Q: What does a fit to the RPA's screening (on r2SCAN's bands) give for Cs<sub>4</sub>Te<sub>3</sub>S<sub>3</sub> (space group #4)?
A: The inverse screening length is 1.13 Å⁻¹.

Task: estimate the DFT-r2SCAN result for Y2S3 (space group P-4m2) (temperature: 300).
Answer: phonon thermal conductivity κ<sub>ph</sub> in the direction where it is highest, from the Boltzmann equation with r2SCAN at 300 K 8.20 W/(m·K), isotopically pure average lattice thermal conductivity at 300 K (r2SCAN, BTE) 7.46 W/(m·K), 4-phonon to total scattering rate ratio for heat-carrying modes (phonon BTE, r2SCAN, 300 K) 4.0 %, r2SCAN BTE mean free path Λ<sub>50</sub> at 50% thermal conductivity accumulation at 300 K 21.5 nm, aa component of the lattice thermal conductivity tensor at 300 K (BTE with r2SCAN force constants) 8.20 W/(m·K) and lattice contribution to the thermal conductivity along b at 300 K (Boltzmann transport, r2SCAN meta-GGA) 8.20 W/(m·K)

Q: What does DFT-HSE06 give for ThAsH (space group #187) (temperature: 300)?
A: The c-axis lattice thermal conductivity at 300 K from the Boltzmann transport equation with HSE06 is 24.15 W/(m·K).

Task: estimate the r2SCAN+DMFT at 600 K with no U on the anions, paramagnetic, from the conductivity under 0.5 eV result for LiMn<sub>3</sub>Te<sub>4</sub> (space group #221) (double counting: following, bands: r2scan, kelvin: 600, wavelength: 5000).
Answer: plasma energy from the DMFT conductivity integrated up to 0.5 eV 2.52 eV